Simulation summary

r²SCAN predicts that LaIr$_{2}$GaP (lanthanum iridium gallium phosphide) (space group P4/nmm, tetragonal) has an interband ε2 (3 eV) of 14 and an interband ε2 (5 eV) of 8.2.
r²SCAN gives Y$_{2}$Ni$_{3}$RuSi$_{4}$ (yttrium nickel ruthenium silicide) (space group P-4m2, tetragonal) a states at the Fermi level of 0.32 per eV per atom.
r²SCAN predicts that Ni1 Sb1 Si1 (space group P2$_{1}$/c, monoclinic) has a plasma frequency of 1.77 eV, a rms Fermi velocity of 4.27 ×10⁵ m/s, a resistivity times mean free path of 72.2 ×10⁻¹⁶ Ω m², a lowest plasma frequency of 1.60 eV, a highest plasma frequency of 1.89 eV and a resistivity times mean free path along best axis of 67.0 ×10⁻¹⁶ Ω m².
HSE gives LiPuVF$_{6}$ (lithium plutonium vanadium fluoride) (space group P-31c, trigonal) a calculated least direct gap of 2.68 eV.